Simulation summary

Crystal & Case & Theory & E(ε) − E(0) [meV/atom] & Applied uniaxial stress (σ > 0 for tension) [GPa] \\
\hline
ferroelectric NaNO$_2$ & +1.6% [010] uniaxial strain, lateral dimensions fixed & DFT-PBE & 0.691 & 0.932 \\